Computed values

With rev-vdW-DF2 with HSE06 band edges, we obtain for W substituting for Al in ordered Ga$_{0.75}$Al$_{0.25}$P (P-43m) (ordered compound, μ$_i$ set to the pure elements) (remark: not checked against measurements) a formation energy for E$_F$ in the middle of the band gap of 3.62 eV and a favored charge state for the Fermi level at the gap center of 0.00 e.
Calculations on the complex of RhH$_3$ with SiH$_3$Cl formed when RhH$_2$Cl and SiH$_4$ exchange ligands in the gas phase (spin singlet) with r2SCAN-D4//ωB97X-D3(BJ) (remark: not checked against measurements) yield an enthalpy minus the summed enthalpies of the isolated reactants, all at 298 K of -171.9 kJ/mol.
With r²SCAN, we obtain for substitutional Cl (for Si) at the B20-CoSi/Ru (001)/(0001) coincidence interface (lowest-energy site, 1 solute atom per 0.96 nm², 5:15 coincidence of surface unit cells, 11.6° in-plane rotation, Ru strained by 2.5% and -1.4%) (remark: an idealized interface, with no sites tried inside the Ru; r2SCAN probably overstates its magnetism; may not be fully relaxed; the host has moments that may be an artifact; the interface was relaxed in a higher electronic state) a distance from the Cl solute to the nearest Co atom of 2.11 angstrom, a distance from the Cl solute to the nearest Ru atom of 2.36 angstrom, a distance from the Cl solute to the nearest Si atom of 2.73 angstrom, an atoms-in-molecules (AIM) charge of the Cl solute atom of -0.55 e and an atomic volume of the Cl solute (Voronoi) of 13.1 Å³.
Calculations on heavily rhenium-doped β-Ga$_2$O$_3$ (C2/m) with dopants occupying 8.33% of the gallium sites (3.2×10²¹ atoms/cm³) (neutral dopant in a periodic supercell, site coordinated by 6 O, undoped r2SCAN lattice parameters, without SOC) with r²SCAN (remark: the same calculation in HSE06 missed its lab check; dopant states pin the Fermi level, so the carrier count is an estimate) yield a calculated change in E$_g$ with doping (host-like valence edge to host-like conduction edge) of 0.266 eV.